First-principles data

GaInSb2 with −1.5% applied strain was studied in golden rule on k·p from HSE with spin-orbit coupling, exact exchange interpolated by composition, where its radiative coefficient B equals 1.37 10⁻¹⁰ cm³/s.
Within DFT-r2SCAN, the (001) surface of BaLuPt2 [P21/m] is found to have a surface energy of 0.68 J/m².